{"compound": "RbInS2", "space_group": "I-4m2", "method": "LDA", "m_h* (harmonic average over directions) [mₑ]": 1.117}
{"compound": "TiMn₂O₆", "space_group": "P3̄1m", "method": "PBEsol", "remark": "not the ground state", "m_h* (harmonic average over directions) [mₑ]": 1.245, "highest spin moment of any atom [μ_B]": 2.446}
{"compound": "Ba₂La₂O₂S₃", "space_group": "C2/m", "method": "LDA", "m_h* (harmonic average over directions) [mₑ]": 1.760}
{"compound": "Cu₂SiS₂Se", "space_group": "Imm2", "method": "v2-sregTM", "remark": "doubtful", "m_h* (harmonic average over directions) [mₑ]": 1.123}
{"compound": "NaPbCl3", "space_group": "Pm", "method": "PBEsol", "remark": "doubtful", "m_h* (harmonic average over directions) [mₑ]": 1.455}
{"compound": "Ca₃InAsO₃", "space_group": "P6₃/mmc", "method": "r2SCAN", "m_h* (harmonic average over directions) [mₑ]": 0.549}
{"compound": "ordered YSc₀.₅In₀.₅N₂", "space_group": "Pmm2", "method": "AK13", "remark": "doubtful", "m_h* (harmonic average over directions) [mₑ]": 0.481}
{"compound": "Ga₃AlN₃P", "space_group": "R3m", "method": "PBEsol", "remark": "doubtful: the gap is so narrow that the bands may be inverted", "m_h* (harmonic average over directions) [mₑ]": 0.346}
{"compound": "ordered Sr₀.₅Ca₀.₅HfO₃", "space_group": "Imm2", "method": "mTASK", "remark": "doubtful", "m_h* (harmonic average over directions) [mₑ]": 2.072}
{"compound": "Na₂AgCl₃", "space_group": "Immm", "method": "PBEsol+D3(BJ)", "m_h* (harmonic average over directions) [mₑ]": 1.346, "Voigt–Reuss–Hill shear modulus [GPa]": 14.64, "Young's modulus (Voigt–Reuss–Hill average) [GPa]": 39.04, "ν_VRH": 0.334, "v_L (polycrystal) [km/s]": 4.056}
{"compound": "La5AuS8", "space_group": "I-4", "method": "SCAN", "m_h* (harmonic average over directions) [mₑ]": 0.965}
{"compound": "BaPb2V6O18", "space_group": "C2", "method": "r2SCAN", "m_h* (harmonic average over directions) [mₑ]": 3.669, "highest Γ-point phonon frequency of the simulation cell [cm^-1]": 983.5}
{"compound": "Ag₃NbSeTe₃", "space_group": "R3m", "method": "r2SCAN", "m_h* (harmonic average over directions) [mₑ]": 0.467}
{"compound": "CsSrBiBr₆", "space_group": "P312", "method": "PBEsol+D3(BJ)", "remark": "doubtful", "m_h* (harmonic average over directions) [mₑ]": 7.505}
{"compound": "YGaSe₃", "space_group": "P3m1", "method": "rev-vdW-DF2", "remark": "doubtful: the gap is so narrow that the bands may be inverted", "m_h* (harmonic average over directions) [mₑ]": 0.443}
{"compound": "CrSnO4", "space_group": "P213", "method": "r2SCAN+rVV10", "m_h* (harmonic average over directions) [mₑ]": 2.180}
{"compound": "NaLi₂Ag₃C₆", "space_group": "R32", "method": "LDA", "m_h* (harmonic average over directions) [mₑ]": 1.166, "alloy formation enthalpy from the P6̄m2 parent compounds LiAgC₂ and NaAgC₂ [meV per atom]": -1.354, "Voigt–Reuss–Hill shear modulus [GPa]": 15.80, "Young's modulus (Voigt–Reuss–Hill average) [GPa]": 42.49, "highest Γ-point phonon frequency of the simulation cell [cm^-1]": 2004, "ν_VRH": 0.344}
{"compound": "BeZn₄S₄Se", "space_group": "R3m", "method": "r2SCAN+D4", "m_h* (harmonic average over directions) [mₑ]": 0.451}
{"compound": "ordered Pb₂MgS₁.₅Se₁.₅", "space_group": "C2/m", "method": "HSE06", "remark": "doubtful", "m_h* (harmonic average over directions) [mₑ]": 0.241}
{"compound": "ScTaO₄", "space_group": "P2₁/c", "method": "WC", "m_h* (harmonic average over directions) [mₑ]": 2.745}
{"compound": "SrOBr", "space_group": "C2/m", "method": "rVV10", "remark": "doubtful", "m_h* (harmonic average over directions) [mₑ]": 2.196}
{"compound": "Sr₂ThCu₂S₅", "space_group": "C2/m", "method": "r2SCAN+D4", "m_h* (harmonic average over directions) [mₑ]": 0.746}
{"compound": "ordered Mg₀.₂₅Cd₀.₂₅Zn₀.₅Se", "space_group": "P4̄2m", "method": "PBEsol", "m_h* (harmonic average over directions) [mₑ]": 0.281, "Voigt–Reuss–Hill shear modulus [GPa]": 20.36, "Young's modulus (Voigt–Reuss–Hill average) [GPa]": 54.54, "C11 [GPa]": 71.30, "C12 [GPa]": 47.89}
{"compound": "ordered SbSI₀.₇₅Cl₀.₂₅", "space_group": "Cm", "method": "r2SCAN+D3(BJ)", "remark": "doubtful", "m_h* (harmonic average over directions) [mₑ]": 3.333}
{"compound": "Sr2InO3H", "space_group": "I4mm", "method": "r2SCAN", "m_h* (harmonic average over directions) [mₑ]": 0.711}
{"compound": "Li2GaScO4", "space_group": "P2/m", "method": "r2SCAN", "remark": "doubtful", "m_h* (harmonic average over directions) [mₑ]": 1.521}
{"compound": "K₂TeI₆", "space_group": "Fm3̄m", "method": "AM05", "remark": "doubtful", "m_h* (harmonic average over directions) [mₑ]": 0.832}
{"compound": "Sr2LaTaO6", "space_group": "R-3", "method": "vdW-DF-C09", "remark": "doubtful", "m_h* (harmonic average over directions) [mₑ]": 2.901}
{"compound": "ordered MgSn₀.₅Ge₀.₅N₂", "space_group": "I4̄", "method": "r2SCAN", "m_h* (harmonic average over directions) [mₑ]": 0.529}
{"compound": "ordered Zn₀.₂₅Cd₀.₇₅P₂", "space_group": "P1", "method": "r2SCAN", "m_h* (harmonic average over directions) [mₑ]": 0.582, "highest Γ-point phonon frequency of the simulation cell [cm^-1]": 469.1, "alloy formation enthalpy from the Pna21 parent compounds CdP₂ and ZnP₂ [meV per atom]": 11.22}
{"compound": "ordered PbS₀.₇₅Se₀.₂₅", "space_group": "Pmmm", "method": "r2SCAN", "remark": "doubtful", "m_h* (harmonic average over directions) [mₑ]": 0.140}
{"compound": "Ba₃Bi₄O₉", "space_group": "R32", "method": "GAM", "m_h* (harmonic average over directions) [mₑ]": 0.910}